First-principles data

crystal, system, functional, remark, energy change of reaction from isolated reactants to adsorbed products [eV]
amorphous HfO2 with 6.7 OH per nm², "reaction [C6H4N3]* + Hf(NMe2)4 → NMe2* + [C6H4N3]Hf(NMe2)3* (Hf(NMe2)4 = tetrakis(dimethylamido)hafnium) at a full inhibitor layer of benzotriazole (bound by benzotriazole + OH* → C6H4N3* + H2O; 4.2 per nm²), less one molecule per cell,, 1.19 nm² cell", HSE06-D3(BJ)//r2SCAN+rVV10, not checked against measurements; in the adsorbed product the ligand only bridges to the surface; one patch of a glass that a learned potential made, -1.02